Simulation summary

(2×1)-reconstructed silicon (100) surface with one bromine atom bonded to each dimer atom, recoil ejection of Si from the surface, kick along the outward normal to Si, 4 Si-Si bonds to the surface, 3.31 Å below the highest atom, 1.18 nm² cell at 0 K, one trajectory at 17.93 eV recoil / r²SCAN molecular dynamics / net upward shift of the silicon atom 4.92 fs into the trajectory 0.54 Å / net upward shift of the silicon atom 10.21 fs into the trajectory 1.07 Å / net upward shift of the silicon atom 14.98 fs into the trajectory 1.52 Å / net upward shift of the silicon atom 21.01 fs into the trajectory 2.05 Å / net upward shift of the silicon atom 27.65 fs into the trajectory 2.57 Å / net upward shift of the silicon atom 35.64 fs into the trajectory 3.08 Å